[hybrid DFT (HSE06)] regular Si-Si bond near the SiO2/Si0.75Ge0.25(001) interface with Si0.75Ge0.25 strained to Si, depth in Si0.75Ge0.25 = 1.5 Å relative to interface 1, first-shell neighbours 1×O, 3×Si (remark: one site in one model; one charge is only metastable; this method missed its lab check): transition level above valence band of Si0.75Ge0.25 (+2/0) = -0.84 eV, transition level below conduction band of Si0.75Ge0.25 (+2/0) = 1.75 eV, transition level above valence band of amorphous SiO2 (+2/0) = 2.90 eV, transition level below conduction band of amorphous SiO2 (+2/0) = 4.57 eV
[TASK] N on Si's site near the interface of pseudomorphic Si0.75Ge0.25 on Si(001), d = 2.4 Å from interface 1 into Si0.75Ge0.25, NN: 4 Si (remark: one site in one model; the same calculation in HSE06 missed its lab check): transition level above valence band of Si0.75Ge0.25 (0/-1) = 0.51 eV